An ultrathin sheet of NiO4Pt (+1% biaxial strain in its plane) was studied in DFT (PBEsol), where its E(ε) − E(0) equals 2.354 meV/atom and its average in-plane stress σ_2D (+ tensile, − compressive) equals 1.711 N/m.

AgAlF5K [Pmmm, no. 47] (+2.25% shear strain between [001] and [100]) was studied in PET-OMAD-S+D3(BJ) (machine-learned potential), where its E(ε) − E(0) equals 0.408 meV/atom and its shear stress σ_s equals 0.408 GPa.

rock salt InN (-1.5% biaxial strain in the (001) plane) was studied in MACE-MPA-0 (machine-learned potential), where its E(ε) − E(0) equals 5.620 meV/atom and its mean in-plane stress (negative in compression) equals -4.824 GPa.

Within PET-OMat-S (machine-learned potential), AuCuPb4Sn4 [C2, no. 5] (-1% biaxial strain in the (001) plane) is found to have an E(ε) − E(0) of 1.071 meV/atom and a mean in-plane stress (negative in compression) of -0.631 GPa.

Within DFT (PBEsol), an ultrathin sheet of ordered BiSbSe0.5Te2.5 (+3% uniaxial strain along a shortest lattice vector, other dimensions held) is found to have an E(ε) − E(0) of 4.904 meV/atom and a uniaxial stress (tension positive) of 1.744 N/m.

anatase O2Ti (+1% biaxial strain in the (001) plane) was studied in Buckingham (force field), where its E(ε) − E(0) equals 3.009 meV/atom and its mean in-plane stress (negative in compression) equals 4.160 GPa.

Within MACE-MPA-0 (machine-learned potential), CrB-type SiY (+2.4% biaxial strain in the (100) plane) is found to have an E(ε) − E(0) of 11.85 meV/atom and a mean in-plane stress (negative in compression) of 3.545 GPa.

Within PET-MAD-S 1.6 (machine-learned potential), HfN3TiZr [P3m1, no. 156] (-2.4% biaxial strain in the (0001) plane) is found to have an E(ε) − E(0) of 15.28 meV/atom and a mean in-plane stress (negative in compression) of -9.335 GPa.

Within Stillinger-Weber (force field), ordered Cd0.25Hg0.25Zn0.5S [Cm, no. 8] (-3% biaxial strain in the (100) plane, other dimensions held) is found to have an E(ε) − E(0) of 23.94 meV/atom and a mean in-plane stress (negative in compression) of -5.747 GPa.

Ge2Se3Sn [C2/m, no. 12] (+2.25% biaxial strain in the (010) plane) was studied in DFT (PBE), where its E(ε) − E(0) equals 6.718 meV/atom and its mean in-plane stress (negative in compression) equals 1.755 GPa.

Within DFT (PBE), Hf3ZrO8 [P-4m2] (-1% biaxial strain in the (100) plane) is found to have an E(ε) − E(0) of 2.091 meV/atom and a mean in-plane stress (negative in compression) of -2.779 GPa.

Within DFT (PBE), AsInNi6 [P4/mmm, no. 123] (+2.4% biaxial strain in the (100) plane) is found to have an E(ε) − E(0) of 7.113 meV/atom and a mean in-plane stress (negative in compression) of 3.737 GPa.

Within EAM (force field), Fe9Pt2Pd [P4/mmm] (+1.5% biaxial strain in the (100) plane) is found to have an E(ε) − E(0) of 1.032 meV/atom and a mean in-plane stress (negative in compression) of 0.679 GPa.

CGe2O2 [I-4m2, no. 119] (+1% biaxial strain in the (001) plane, other dimensions held) was studied in DFT-LDA, where its E(ε) − E(0) equals 2.435 meV/atom and its mean in-plane stress (negative in compression) equals 3.599 GPa.

HfNiSi [F-43m, no. 216] (+0.75% uniaxial strain along [001]) was studied in PET-OMat-S (machine-learned potential), where its E(ε) − E(0) equals 0.680 meV/atom and its uniaxial stress σ (positive in tension) equals 1.829 GPa.

Within MACE-MPA-0 (machine-learned potential), Ni5S8 [C2/m, no. 12] (+2% biaxial strain in the (001) plane, other dimensions held) is found to have an E(ε) − E(0) of 6.562 meV/atom and a mean in-plane stress (negative in compression) of 3.171 GPa.

Within PET-OMat-S (machine-learned potential), 4H-CSi (+2% biaxial strain in the (0001) plane, other dimensions held) is found to have an E(ε) − E(0) of 14.60 meV/atom and a mean in-plane stress (negative in compression) of 10.62 GPa.

Within rev-vdW-DF2, PbO [Pmn21] (+1.5% biaxial strain in the (010) plane, other dimensions held) is found to have an E(ε) − E(0) of 1.490 meV/atom and a mean in-plane stress (negative in compression) of 1.113 GPa.

TaW4 [C2/m] (+2.4% biaxial strain in the (001) plane) was studied in PET-OMat-S (machine-learned potential), where its E(ε) − E(0) equals 24.27 meV/atom and its mean in-plane stress (negative in compression) equals 9.885 GPa.

As2HgO6 [P-31m, no. 162] (+2.25% biaxial strain in the (0001) plane) was studied in PBE+D4, where its E(ε) − E(0) equals 12.12 meV/atom and its mean in-plane stress (negative in compression) equals 7.155 GPa.

Within MACE-MPA-0 (machine-learned potential), AlCo4CuSe8 [F-43m, no. 216] (-1.5% uniaxial strain along [111]) is found to have an E(ε) − E(0) of 1.483 meV/atom and a uniaxial stress σ (positive in tension) of -1.701 GPa.

Within PET-OMat-S (machine-learned potential), AlLa2LuO6 [C2/m, no. 12] (-3.6% uniaxial strain along [010], other dimensions held) is found to have an E(ε) − E(0) of 14.84 meV/atom and a uniaxial stress σ (positive in tension) of -10.65 GPa.

Within r²SCAN+SOC, ferroelectric LiTaO3 [R3c] (+1.6% uniaxial strain along [0001], other dimensions held) is found to have an E(ε) − E(0) of 2.355 meV/atom and a uniaxial stress σ (positive in tension) of 4.451 GPa.

Within PET-MAD-S 1.6 (machine-learned potential), CHf2Mo2N3 [P-6m2, no. 187] (+1.5% uniaxial strain along [11-20]) is found to have an E(ε) − E(0) of 2.877 meV/atom and a uniaxial stress σ (positive in tension) of 5.494 GPa.

Within MACE-MPA-0+D3(BJ) (machine-learned potential), ordered In0.25Ga0.75Te [P3m1, no. 156] (+3% biaxial strain in the (0001) plane, other dimensions held) is found to have an E(ε) − E(0) of 13.96 meV/atom and a mean in-plane stress (negative in compression) of 2.247 GPa.

tetragonal O3SrTi [I4/mcm, no. 140] (-3% biaxial strain in the (001) plane, other dimensions held) was studied in MACE-MPA-0+D3(BJ) (machine-learned potential), where its E(ε) − E(0) equals 28.62 meV/atom and its mean in-plane stress (negative in compression) equals -13.64 GPa.

Within DFT-LDA, ordered Zr0.5Ti0.5O2 [Cmmm, no. 65] (+1.6% biaxial strain in the (100) plane, other dimensions held) is found to have an E(ε) − E(0) of 10.60 meV/atom and a mean in-plane stress (negative in compression) of 9.043 GPa.

Li2O3Ti [C2/c, no. 15] (-1.6% biaxial strain in the (001) plane) was studied in CHGNet 0.3.0 (machine-learned potential), where its E(ε) − E(0) equals 2.675 meV/atom and its mean in-plane stress (negative in compression) equals -3.120 GPa.

S4Zr3 [Cmmm, no. 65] (+3% biaxial strain in the (100) plane, other dimensions held) was studied in DFT (PBE) (remark: doubtful), where its E(ε) − E(0) equals 22.71 meV/atom.

ordered Ge0.75Si0.25O2 [C2/m, no. 12] (-2.4% uniaxial strain along [100]) was studied in PET-OMAD-S (machine-learned potential), where its E(ε) − E(0) equals 3.591 meV/atom and its uniaxial stress σ (positive in tension) equals -5.417 GPa.

Ba4O9Ta2 [P63/m, no. 176] (-1.2% biaxial strain in the (0001) plane) was studied in PET-OMAD-S (machine-learned potential), where its E(ε) − E(0) equals 2.343 meV/atom and its mean in-plane stress (negative in compression) equals -1.785 GPa.

Within rigid-ion Morse (force field), ordered BaZr0.5Ti0.5O3 [P4/mmm, no. 123] (-1% biaxial strain in the (110) plane) is found to have an E(ε) − E(0) of 2.656 meV/atom and a mean in-plane stress (negative in compression) of -3.159 GPa.